Calculations on Sb adatom on free-standing 1H-WS2 monolayer with a W monovacancy with HSE06+rVV10 on r2SCAN+rVV10 geometries (remark: the same calculation in r2SCAN+rVV10 missed its lab check) yield a binding energy at the most stable site, relative to the free atom (positive = bound) of 4.58 eV, a transition-state energy for penetration relative to the free atom of -1.76 eV, an energy change from an adatom on the pristine sheet to the most stable site of -4.30 eV and a relative energy of the pass-through transition state (zero: adatom on pristine sheet) of -1.48 eV.